First-principles data

Task: estimate the HSE06 hybrid DFT result for W on Hf's site next to interstitial H in monoclinic HfO2 (P21/c) (net spin 1 μB at charge 0 and 2 μB at charge -1) (remark: such energies were too low in their lab check).
Answer: vertical photoionization energy (electron release from charge -1) 2.39 eV

Q: What does HSE06 hybrid DFT give for carbon substituting for boron in c-BN (net spin moment: 1 μB for charge 0, 0 μB for charge -1) (remark: one charge is never the lowest (negative U); such energies were too low in their lab check)?
A: The vertical photoionization energy (electron release from charge -1) is 3.95 eV and the vertical emission energy if radiative (hole capture at charge -1) is 1.84 eV.

Task: estimate the r2SCAN meta-GGA result for nitrogen substituting for oxygen in rutile SnO2 (net spin moment: 1 μB for charge 0, 0 μB for charge -1) (remark: such energies were too low in their lab check).
Answer: vertical photoionization energy (electron release from charge -1) 1.08 eV and vertical emission energy if radiative (hole capture at charge -1) 0.70 eV

Q: What does HISS give for C on As's site next to a vacancy of As in zinc-blende GaAs (F-43m) (net spin 1 μB at charge -1 and 0 μB at charge -2) (remark: one charge is never the lowest (negative U); the pair isn't bound at some charges; such values missed their lab check)?
A: The vertical photoionization energy (electron release from charge -2) is 1.17 eV and the vertical emission energy if radiative (hole capture at charge -2) is 0.55 eV.

Task: estimate the HISS result for a defect pair of the germanium vacancy and carbon substituting for silicon in zinc-blende SiGe (ordered alloy, total magnetic moment 1 μB for q = -1 and 0 μB for q = -2) (remark: the same atoms are lower as another defect; such values missed their lab check).
Answer: vertical photoionization energy (electron release from charge -2) 0.39 eV, vertical emission energy if radiative (hole capture at charge -2) 0.96 eV and vertical photoionization energy (hole release from charge -1) 1.32 eV

Task: estimate the HISS result for an oxygen-on-nitrogen antisite defect in sinoite (Si2N2O) (net magnetization 0 μB (q = -1), 1 μB (q = -2), metastable geometry for q = -2) (remark: one charge is never the lowest (negative U); such values missed their lab check).
Answer: vertical photoionization energy (electron release from charge -2) 1.97 eV and vertical emission energy if radiative (hole capture at charge -2) 5.46 eV

Task: estimate the HSE06 hybrid DFT result for a defect pair of the oxygen vacancy and nitrogen substituting for oxygen in bixbyite In2O3 (Ia-3, #206) (net magnetization 0 μB (q = +3), 1 μB (q = +2), metastable geometry for q = +2) (remark: one charge is never the lowest (negative U); the pair isn't bound at some charges; depends on the cell's size; such energies were too low in their lab check).
Answer: vertical photoionization energy (electron release from charge +2) 0.55 eV

Q: What does HSE06 hybrid DFT give for a platinum interstitial defect in α-Al2O3 (net magnetization 0 μB (q = 0), 1 μB (q = -1), metastable geometry for q = 0) (remark: one charge is never the lowest (negative U); such energies were too low in their lab check)?
A: The vertical photoionization energy (electron release from charge -1) is 3.14 eV and the vertical emission energy if radiative (hole capture at charge -1) is 4.97 eV.

Q: What does r2SCAN meta-GGA give for tin substituting for titanium in anatase (TiO2) (net spin moment: 1 μB for charge +1, 0 μB for charge 0) (remark: one charge would lose its carrier to a band; the host also self-traps holes; such energies were too low in their lab check)?
A: The vertical photoionization energy (hole release from charge +1) is 0.93 eV.

Task: estimate the r2SCAN meta-GGA result for S on N's site next to a vacancy of N in wurtzite GaN (P63mc) (net spin 1 μB at charge +1 and 0 μB at charge 0) (remark: such energies were too low in their lab check).
Answer: vertical photoionization energy (electron release from charge 0) 1.08 eV and vertical emission energy if radiative (hole capture at charge 0) 1.29 eV

Task: estimate the DD-r²SCAN result for Cl on S's site in 2H-WS2 (P63/mmc) (net spin 0 μB at charge +1 and 1 μB at charge 0) (remark: such values missed their lab check).
Answer: vertical photoionization energy (electron release from charge 0) 0.80 eV and vertical emission energy if radiative (hole capture at charge 0) 0.71 eV

Task: estimate the DD-r²SCAN result for a defect pair of oxygen substituting for carbon and nitrogen substituting for carbon in 4H-SiC (P63mc, #186) (h and k C sites, moment 1 μB for q = 0 and 0 μB for q = -1, metastable structure for q = 0) (remark: one charge is never the lowest (negative U); it has rearranged away from the named sites; such values missed their lab check).
Answer: vertical photoionization energy (electron release from charge -1) 1.30 eV and vertical emission energy if radiative (hole capture at charge -1) 2.20 eV